DFT results

* Al4TeSe3At4 (space group P1): TASK (remark: doubtful) hole mass (harmonic mean over directions) 0.728 m_e